DFT results

dimolybdenum nitride in I4$_{1}$/amd, no. 141, interstitial aluminum diffusion by r²SCAN → Bader charge of Al (at the transition state) 1.87 e, magnetic moment of Al (at the transition state) 0.0 μB, relaxation volume (at the transition state) 17.4 Å³, shortest Al-N distance (at the transition state) 2.00 Å, shortest Al-Mo distance (at the transition state) 2.24 Å
zincblende aluminum arsenide, interstitial copper (Cu$_{\mathrm{i}}$), defect charge +1, concentration 1e20 cm⁻³, carrier-phonon scattering not included by PBEsol (partly with r2SCAN force constants) + T-matrix and Boltzmann transport (remark: the same calculation in r2SCAN missed its lab check on dopants that give free carriers; the defect's scattering is probably a little low) → reduction of the lattice thermal conductivity at 300 K 61 %, added thermal resistivity at 300 K 22 m K/kW
Σ29 (423)[11-2] symmetric tilt grain boundary in fluorite NiSi2 by LAK + Landauer transport (remark: the same calculation in r2SCAN missed its lab check on pure metals' clean boundaries) → specific resistance 3.60 fΩ m², mean electron reflection probability 66.1 %, Landauer conductance per area 0.1835 ×10¹⁵ S/m²
substitutional fluorine impurity (F_O) in amorphous In-Ga-Zn-O of composition In:Ga:Zn = 2:2:1, O site originally coordinated by two Ga (1.87, 1.90 Å) and one In (2.33 Å), Fermi level at the CBM, referenced to ½F$_{2}$ and ½O$_{2}$ by DD-PBE0 (remark: a learned potential made the glass; not checked against measurements; one site in one model) → formation energy (charge +1) -0.45 eV, formation energy (charge -1) 0.89 eV
H-terminated 4H-SiC(0001) with bilayer steps, reaction SiH4(g) + H* → SiH3* + H2(g) (exchange with a surface group; the molecule's Si atom gives one of its own H atoms to the leaving group, and takes the surface's) at a surface C atom at a step's edge, surface supercell of 2.62 nm² by r2SCAN+rVV10 → length of the new Si-C bond in the product 1.91 Å, length of the new Si-H bond in the product 1.47 Å
W native oxide (a-WO$_{3}$ model, OH coverage 4.1 nm⁻²) versus a-SiO$_{2}$ (OH coverage 4.1 nm⁻²), initial uptake of bis(cyclopentadienyl)dihydridomolybdenum with no inhibitor, precursor supplied at 10 Pa by transition-state theory on r2SCAN+rVV10 (no better than guessing on published processes) (remark: this method missed its lab check on sticking probabilities; first steps on ideal surfaces, not a film's selectivity; one patch of a glass that a learned potential made; the limits are for a further step that takes 1 s or no time; the slab has a lower form; this approach missed its lab check on selectivity; uptake on SiO2 may be too high) → lower limit of log10 of the uptake rate on oxidised W over that on SiO2 (150 °C) -6.6, lower limit of log10 of the uptake rate on oxidised W over that on SiO2 (250 °C) -0.6, upper limit of log10 of the uptake rate on oxidised W over that on SiO2 (150 °C) 7.5, upper limit of log10 of the uptake rate on oxidised W over that on SiO2 (250 °C) 1.6
Ir(111)-(2×2) with 0.25 ML of O in fcc sites, surface Ir atom (bonded to 9 Ir, and to S of the adsorbate; 1.2 Å below the adsorbate-free surface's top heavy atom) beside intact adsorbed H2S, coverage 0.98 × 10¹⁴ cm⁻² by RPBE ΔSCF on r2SCAN+rVV10 geometries → core-level Ir 4f7/2 binding energy (from the Fermi level, calibrated to one measured line) 60.52 eV, core-level Ir 4f7/2 binding-energy shift (relative to the substrate's own line) -0.29 eV
niobium in Im$\bar{3}$m, no. 229, Os on Nb's site at the top of the slip by 1/2[1-11] on (110) by r²SCAN (remark: not checked against measurements) → segregation energy (on the site nearest the fault plane, negative if bound) 0.362 eV, segregation energy (on the lowest site near the fault, negative if bound) 0.007 eV, change in the fault energy per 1% of sites (estimated for a dilute random solution) 21.1 mJ/m²
Pt (single atom) / free-standing pristine 1L 1H-TaS$_{2}$, activated state for permeation through the membrane by rev-vdW-DF2 → deformation energy of the sheet 5.00 eV
atomic I adlayer on Al/Ni-terminated NiAl(110), A = 0.94 nm² by optB88-vdW//rev-vdW-DF2 (remark: not checked against measurements) → mean formation energy per adsorbate (1.1 per nm², against I2(g)) -1.58 eV, mean formation energy per adsorbate (2.1 per nm², against I2(g)) -1.60 eV, mean formation energy per adsorbate (3.2 per nm², against I2(g)) -1.61 eV, mean formation energy per adsorbate (4.3 per nm², against I2(g)) -1.62 eV, mean formation energy per adsorbate (5.3 per nm², against I2(g)) -1.54 eV, mean formation energy per adsorbate (6.4 per nm², against I2(g)) -1.52 eV
zincblende indium arsenide, interstitial argon (Ar$_{\mathrm{i}}$), chemical potentials referenced to the elemental phases by HSE06 (remark: a lower state may be missing; not checked against measurements) → formation energy with Fermi level in mid gap 3.47 eV, most stable charge with Fermi level in mid gap 0.00 e, formation energy with Fermi level at valence band top (charge 0) 3.47 eV
the reaction SiF2CH3* → SiFCH3* + F* on W(110) by harmonic transition-state theory on optB88-vdW//rev-vdW-DF2 (remark: the same calculation in rev-vdW-DF2 missed its lab check on barriers) → log10 of the forward rate constant in s⁻¹ (200 °C) 7.2, log10 of the forward rate constant in s⁻¹ (300 °C) 8.2, log10 of the forward rate constant in s⁻¹ (400 °C) 9.0, log10 of the backward rate constant in s⁻¹ (300 °C, per site at unit coverages) 9.6